DFT results

1. SrPdRuO6 [P312]: r2SCAN (remark: has imaginary modes; without LO-TO splitting) top optical phonon 682 cm⁻¹
2. defect chalcopyrite ZnGa2Te4 [I-4]: r2SCAN+rVV10 (remark: without LO-TO splitting) top optical phonon 217 cm⁻¹
3. HfV2O6 [Cm]: r2SCAN+U (remark: without LO-TO splitting) top optical phonon 829 cm⁻¹
4. CuAlCr4Te8 [F-43m]: r2SCAN+rVV10 (remark: without LO-TO splitting) top optical phonon 304 cm⁻¹
5. Ca3AgO4 [Pm-3m]: r2SCAN (remark: has imaginary modes; without LO-TO splitting) top optical phonon 390 cm⁻¹
6. Rb3As [P6_3/mmc]: r2SCAN+rVV10 (remark: without LO-TO splitting) top optical phonon 107 cm⁻¹
7. Cu2FeGeSe4 [I-42m]: r2SCAN (remark: without LO-TO splitting) top optical phonon 262 cm⁻¹
8. TmMoO4F [P2_1/c]: r2SCAN (remark: without LO-TO splitting) top optical phonon 997 cm⁻¹
9. Cs2CaThTe4 [P2/m]: r2SCAN+rVV10 (remark: without LO-TO splitting) top optical phonon 180 cm⁻¹
10. CuRhF6 [R-3]: r2SCAN (remark: without LO-TO splitting) top optical phonon 550 cm⁻¹
11. Tl2CdSnS4 [I-42m]: r2SCAN+rVV10 (remark: without LO-TO splitting) top optical phonon 352 cm⁻¹
12. Cu2VO5 [Pnnm]: r2SCAN (remark: has imaginary modes; without LO-TO splitting) top optical phonon 905 cm⁻¹
13. Li2CeP2 [P-3m1]: r2SCAN (remark: without LO-TO splitting) top optical phonon 364 cm⁻¹
14. Sc3ZnN [Pm-3m]: r2SCAN (remark: has imaginary modes; without LO-TO splitting) top optical phonon 473 cm⁻¹
15. Ba3La2(CO3)5F2 [C2/m]: r2SCAN (remark: without LO-TO splitting) top optical phonon 1539 cm⁻¹
16. NaBaSc(BO3)2 [R-3]: r2SCAN (remark: without LO-TO splitting) top optical phonon 1258 cm⁻¹
17. LaBiO2Te [I4mm]: r2SCAN (remark: without LO-TO splitting) top optical phonon 408 cm⁻¹
18. Sc4RuAl3 [P4/mmm]: r2SCAN (remark: without LO-TO splitting) top optical phonon 323 cm⁻¹
19. Ba7Ga(BO3)6 [R-3]: r2SCAN (remark: without LO-TO splitting) top optical phonon 1240 cm⁻¹
20. KInTe2 [I4/mcm]: r2SCAN+rVV10 (remark: without LO-TO splitting) top optical phonon 190 cm⁻¹
21. Sr2CaO3 [P-3m1]: r2SCAN (remark: without LO-TO splitting) top optical phonon 477 cm⁻¹
22. Ba2AsP [Cm]: r2SCAN+rVV10 (remark: without LO-TO splitting) top optical phonon 323 cm⁻¹
23. SrAgW2O8 [P-1]: r2SCAN (remark: has imaginary modes; without LO-TO splitting) top optical phonon 921 cm⁻¹
24. K3NbO(HF2)F5 [C2/c]: r2SCAN (remark: has imaginary modes; without LO-TO splitting) top optical phonon 1562 cm⁻¹